Simulation summary

Lu4AsTe3 (Cmmm), P = 1.5 GPa / DFT-r2SCAN / change in cell volume -2.027 %
Mg3HgZn3S7 (R3m) / DFT-HSE06 / calculated band gap 2.27 eV
SrLiSeF (P4/nmm) / DFT-r2SCAN / atomic volume 19.0 Å^3/atom
BaAg2Ge3 (P6/mmm) / SevenNet-l3i5 (machine-learned potential) / formation enthalpy -0.21 eV atom⁻¹
Li2CaMgCl6 (R3) / DFT-HSE06 / formation enthalpy -2.11 eV atom⁻¹
YbPd2 (Fd-3m) / DFT-PBEsol / modulus of rigidity (Hill average) 46.93 GPa / polycrystalline Young's modulus (Hill) 124.6 GPa / elastic constant C11 164.7 GPa / elastic constant C12 97.76 GPa / elastic constant C44 58.88 GPa / polycrystalline Poisson's ratio ν (Hill average) 0.327
Cs2HfBr5I (I4mm), +2% biaxial strain in the (110) plane, other dimensions held / DFT-PBEsol (remark: doubtful) / effective mass of electrons 1.41 m₀
Zn2AlBiO6 (R3) / SCAN+rVV10 / calculated band gap 1.06 eV
In2BAl2N5 (I-4m2) / PET-OMAD-S (machine-learned potential) (remark: without LO-TO splitting) / ω_max(Γ) 894 cm-1
Ni5GaP (P4/mmm), biaxially strained by -1% in the (100) plane / DFT-PBEsol / D(E) averaged from about 0.2 eV below to about 0.2 eV above EF 0.182 states/eV per atom / total energy per atom referenced to zero strain 2.491 meV atom⁻¹ / half-trace of the in-plane stress tensor (compression negative) -3.373 GPa
CoNi3Si8 (Cmmm), biaxially strained by +1.5% in the (010) plane / DFT-r2SCAN / cell length a 7.671 Å / unit-cell parameter b 10.52 Å / unit-cell edge length c 3.838 Å / ρ_calc 4.929 g/cm^3 / average nearest-neighbor distance ⟨dNN⟩ 2.309 Å / shortest Co–neighbor distance in the first coordination shell 2.295 Å
WGaF6 (F-43m) / SOGGA / atomic volume 17.5 Å^3/atom